First-principles data

Calculations on a neutral Pt-on-Ge antisite in Pt4GeSi (C2/m) (24-atom cell) with PBEsol yield a density of states within about 0.4 eV of the Fermi energy of 0.390 states/eV per atom.

Calculations on a neutral Sn vacancy in rock-salt SnSe (Fm-3m) (32-atom cell, Se-rich) with PET-MAD-S 1.6 (machine-learned potential) yield a defect formation enthalpy ΔH_f of -0.21 eV.

Calculations on the point defect C_Ge in germanium (Ia-3, No. 206) (1 in 32) with LDA yield a cell parameter a of 6.801 Å, a doped-site bond distance d_avg, averaged over the 4 nearest neighbours of 2.042 Å and a ΔV/V (per-atom volumes) of -3.638 %.

Calculations on a (11-20)-oriented MoSiC₂ surface (P6₃mc, No. 186) (6.2 Å film) with PBEsol yield an E_vac − E_F of 4.81 eV.

Calculations on SnGe (R-3m, No. 166) with PBEsol yield a density of states within about 0.2 eV of the Fermi energy of 0.179 states/eV per atom and a Fermi-surface average of v_F of 5.389 10⁵ m/s.

Calculations on a neutral Bi interstitial in NaBiF6 (Fm-3m) (32-atom cell, from the pure elements) with MACE-MPA-0 (machine-learned potential) yield a defect formation enthalpy ΔH_f of -4.76 eV.

Calculations on the (100) surface of VNbO4 (Imm2) (8.0 Å film) with optB88-vdW yield a maximum local spin moment of 1.747 μ_B.

With r²SCAN, we obtain for a (10-11)-oriented hR3-calcium disilicide surface (16.1 Å film) an E_vac − E_F of 3.94 eV.

With revPBE+D3(BJ), we obtain for In₄GaSb₅ (R3m, No. 160) (remark: doubtful) a density of states within about 0.4 eV of the Fermi energy of 0.043 states/eV per atom.

Calculations on Fe6PtPd (P4/mmm) with PBE yield a cell parameter a of 5.260 Å and a unit-cell parameter c of 3.756 Å.

Calculations on a (11-20)-oriented Pb₂SSe surface (R-3m, No. 166) (4.2 Å film) with PBEsol yield a surface energy of 0.27 J m⁻².

With r²SCAN, we obtain for a (110)-oriented H₄NBr phase IV surface (11.2 Å film) a surface energy of 0.21 J m⁻².

Calculations on a freestanding sheet of HfSn₂SSe₅ (Cm, No. 8) (1 layer) with PBE+D3(BJ) (remark: doubtful) yield an electron affinity χ of 5.55 eV.

With r²SCAN, we obtain for a (11-20)-oriented cesium nickel chloride surface (P6₃/mmc, No. 194) (14.2 Å film) a total magnetic moment per atom of 0.40 Bohr magnetons per atom.

With PBE, we obtain for a (100)-oriented kesterite Ag₂ZnSiSe₄ surface (12.0 Å film) an electron affinity χ of 4.54 eV.

With PBEsol, we obtain for the point defect V_Zn⁰ in LiRuZn₂ (Fm-3m, No. 225) (32-atom cell) a density of states within about 0.4 eV of the Fermi energy of 0.562 states/eV per atom.

Calculations on a freestanding sheet of WReMoS₆ with r²SCAN (remark: doubtful: it includes the strain energy of another functional's geometry) yield an alloy formation energy referenced to the corresponding WMo₂S₆ and WRe₂S₆ sheets of -1.959 meV/atom.

Calculations on a freestanding sheet of Mo₂ReS₃Se₃ (Cm, No. 8) (2 layers) with PBE+D3(BJ) yield an energy of cleavage of 0.62 J m⁻².

Calculations on a (001)-oriented Ru₂Al₃ surface (I4/mmm, No. 139) (7.1 Å film) with PBEsol yield a surface energy of 1.51 J m⁻².

Calculations on a freestanding sheet of HfSeS with PBE yield an avg. NN distance r_NN of 2.595 Å, a thickness between the outermost atoms of 3.235 Å, a cell parameter a of 3.706 Å, a unit cell dimension b of 6.407 Å, a mean bond length at the S site for 3-fold coordination of 2.556 Å and a mean bond length at the Se site for 3-fold coordination of 2.681 Å.

With HSE06, we obtain for a sheet of NaSbSeTe (Pmn21) (2 layers) (remark: doubtful: the gap is so narrow that the bands may be crossed or inverted) a calculated smallest direct gap of 0.131 eV.

With PW91, we obtain for a (010) slab of WMoSi₄ (about 8 Å thick ({001} on the underlying tetragonal axes)) (remark: doubtful) a density of states within about 0.2 eV of the Fermi energy of 0.472 states/eV per atom.

With r2SCAN+D3(BJ), we obtain for NbMoS₄ (Cm, No. 8) an atomic volume of 18.5 A^3/atom.

Calculations on a sheet of 2H-MoTe2 (P63/mmc) (3 layers) with LDA (VWN) yield a reciprocal of the direction-averaged inverse hole effective mass of 1.988 m0.

With rev-vdW-DF2, we obtain for a neutral Te vacancy (site 3 of 3) in Bi2Sb2Se3Te3 (Cm) (30-atom cell) a calculated largest spacing between adjacent energy levels near the Fermi level of 0.268 eV and a calculated occupied-unoccupied gap of 0.268 eV.

Calculations on a freestanding sheet of HfSnSe₄ (C2/m, No. 12) (1 layer) with PBE yield a density of states within about 0.2 eV of the Fermi energy of 0.192 states/eV per atom.

Calculations on a (11-20)-oriented CdZnSe₂ surface (P3m1, No. 156) (8.3 Å film) with LDA yield a valence band maximum below the vacuum level of 6.06 eV.

Calculations on InGa₅Se₆ (Cm, No. 8) with PET-OMat-S+D3(BJ) (machine-learned potential) (remark: without LO-TO splitting) yield an ω_max(Γ) of 291 cm⁻¹.

Calculations on a freestanding sheet of Hf₂Zr₂P₄I₃Cl with HSE06@PBE (remark: doubtful: the step to a band edge, which was taken from another method's bands, may not hold here) yield an electron affinity χ of 3.92 eV.

Calculations on the point defect Al_Ti in Sr₂TiMoO₆ (I4/m, No. 87) (1 in 4) with r²SCAN yield a density of states within about 0.4 eV of the Fermi energy of 0.327 states/eV per atom.

With PBEsol, we obtain for a (100)-oriented InAl₂Sb₃ surface (I-4m2, No. 119) (11.1 Å film) an electron affinity χ of 4.28 eV.

Calculations on the (101) surface of L10 NiFe (P4/mmm) (8.2 Å film) with LDA yield a calculated bandgap energy of 0.00 eV.